Simulation summary

| compound | case | theory | remark | ⁶⁷Zn quadrupole coupling constant (C_Q) [MHz] |
|---|---|---|---|---|
| a-InGaZnO4 cooled at a rate of 270 × 10¹² K/s | Zn atom (bonded to 4 O; to 5 O without the defect; 2.31 Å from the defect) at an O vacancy holding one H (charge +1; as H on metal; the missing O was bonded to 1 In and 3 Zn; nearest metals Zn at 1.9 Å, Zn at 1.9 Å, Zn at 2.3 Å, In at 2.4 Å and Ga at 3.6 Å) | HSE06 on r2SCAN geometries | such values missed their lab check; a learned potential made the glass | 32.5 |